DFT results

crystal, space group, system, method, remark, result, experiment
GaP, R-3m, "(11-20) in-plane biaxial strain of +1%, no out-of-plane cell relaxation", PBE+D4, -, orientationally averaged effective hole mass (harmonic average) 0.208 mₑ; E_strained − E_unstrained 3.060 meV atom⁻¹; ⟨σ∥⟩ (tension positive) 1.964 GPa, unstrained GaP (F-43m): hole mass 0.67 m_e (300 K)
Al₃Ga₅N₈, Cm, "under uniaxial strain of +1.5% in the [001] direction, other dimensions fixed", GLLB-SC, -, orientationally averaged effective hole mass (harmonic average) 0.553 mₑ, -
GeSi3O8, C2, +2.4% biaxial strain in the (001) plane, SCAN, -, orientationally averaged effective hole mass (harmonic average) 2.407 mₑ, -
WMoTe4, P-6m2, -, rev-vdW-DF2, doubtful, orientationally averaged effective hole mass (harmonic average) 1.446 mₑ; Poisson's ratio from the Hill-averaged bulk and shear moduli 0.185, -
Zr₂HfSr₃O₉, Cmmm, -, LDA, doubtful, orientationally averaged effective hole mass (harmonic average) 1.221 mₑ, -
Al₂GaIn₂Sb₅, Cm, "(001) biaxial strain, ε = -3%", PBEsol, -, orientationally averaged effective hole mass (harmonic average) 0.097 mₑ; E_strained − E_unstrained 16.41 meV atom⁻¹; ⟨σ∥⟩ (tension positive) -2.743 GPa, -
ferroelectric NbLiO₃, R3c, under uniaxial strain of -0.5% in the [1-100] direction, PBE, -, "orientationally averaged effective hole mass (harmonic average) 1.931 mₑ; E_strained − E_unstrained 0.181 meV atom⁻¹; uniaxial stress (+ tensile, − compressive) -0.773 GPa", -
Ta₂ScLuO₈, I-4, -, PBE, -, orientationally averaged effective hole mass (harmonic average) 1.886 mₑ, -